[MACE-MPA-0 (machine-learned potential)] ScY3O6 (R-3, No. 148): average volume per atom = 14.5 Å^3/atom
[HSE] Mn2CrI6 (C2/m, No. 12), +1% biaxial strain in the (001) plane, other dimensions held: maximum atom-resolved spin moment = 4.549 Bohr magnetons